{"formula": "am-Al₂O₃ with a surface OH concentration of 7.2 per nm²", "case": "surface Al atom (bonded to 5 O; 3.6 Å below the adsorbate-free surface's top heavy atom) beside intact adsorbed Ti(OiPr)4, surface concentration Γ = 0.45 nm⁻²", "xc": "r2SCAN ΔSCF on r2SCAN+rVV10 geometries", "remark": "its lab check passed, but had no case like this; one small patch, and a learned potential made the glass; the surface is metastable, as it has a lower form; a bond of the surface opens", "E_B(Al 2p3/2) − E_B(substrate Al 2p3/2) [eV]": 0.11, "Al 2p3/2 core-level shift excluding final-state screening, relative to the same line of the substrate [eV]": -0.01, "final-state term of ΔE_B(Al 2p3/2) relative to the substrate peak [eV]": 0.12}